{"formula": "tetragonal LaAu2GaGe", "sg": "P4/nmm, No. 129", "xc": "r²SCAN", "ε″ (interband, 0.5 eV)": 52, "ε″ (interband, 0.75 eV)": 33, "ε″ (interband, 1 eV)": 23, "ε″ (interband, 1.25 eV)": 16, "ε″ (interband, 1.5 eV)": 14, "ε″ (interband, 2 eV)": 17}
{"formula": "tetragonal NbV4W5", "sg": "P4/mmm, No. 123", "xc": "r²SCAN", "ε″ (interband, 0.5 eV)": 46, "ε″ (interband, 0.75 eV)": 29, "ε″ (interband, 1 eV)": 27, "ε″ (interband, 1.25 eV)": 26, "ε″ (interband, 1.5 eV)": 26, "ε″ (interband, 2 eV)": 24}
{"formula": "tetragonal Sc2Ni2Zn", "sg": "P4/mbm, No. 127", "xc": "r²SCAN", "ε″ (interband, 3 eV)": 13, "ε″ (interband, 5 eV)": 6.8}
{"formula": "monoclinic TaNb3In", "sg": "C2/m, No. 12", "xc": "r²SCAN", "ε″ (interband, 3 eV)": 19, "ε″ (interband, 5 eV)": 14}
{"formula": "hexagonal ZrCoSn", "sg": "P-62m, No. 189", "xc": "r²SCAN", "ε″ (interband, 0.5 eV)": 8.7, "ε″ (interband, 0.75 eV)": 17, "ε″ (interband, 1 eV)": 23, "ε″ (interband, 1.25 eV)": 27, "ε″ (interband, 1.5 eV)": 29, "ε″ (interband, 2 eV)": 29}
{"formula": "YSc3Rh2", "sg": "Pmc21", "xc": "r²SCAN", "ε″ (interband, 0.5 eV)": 60, "ε″ (interband, 0.75 eV)": 39, "ε″ (interband, 1 eV)": 26, "ε″ (interband, 1.25 eV)": 26, "ε″ (interband, 1.5 eV)": 24, "ε″ (interband, 2 eV)": 16}
{"formula": "tetragonal Fe2TiGe", "sg": "P4/mmm, No. 123", "xc": "r²SCAN", "ε″ (interband, 3 eV)": 14, "ε″ (interband, 5 eV)": 9.7}
{"formula": "Ca2PdPt3Ga4", "sg": "P-4m2", "xc": "r²SCAN", "ε″ (interband, 3 eV)": 6.4, "ε″ (interband, 5 eV)": 5.8}
{"formula": "Mg3ZrPd12", "sg": "P4/mmm", "xc": "r²SCAN", "ε″ (interband, 3 eV)": 11, "ε″ (interband, 5 eV)": 5.7}
{"formula": "orthorhombic Sc2Pt2Zn", "sg": "Immm, No. 71", "xc": "r²SCAN", "ε″ (interband, 3 eV)": 9.9, "ε″ (interband, 5 eV)": 9.2}
{"formula": "Ti5MoRh4", "sg": "P4/mmm", "xc": "r²SCAN", "ε″ (interband, 3 eV)": 19, "ε″ (interband, 5 eV)": 13}
{"formula": "tetragonal HfZr4Ru5", "sg": "P4/mmm, No. 123", "xc": "r²SCAN", "ε″ (interband, 0.5 eV)": 24, "ε″ (interband, 0.75 eV)": 39, "ε″ (interband, 1 eV)": 27, "ε″ (interband, 1.25 eV)": 25, "ε″ (interband, 1.5 eV)": 24, "ε″ (interband, 2 eV)": 23}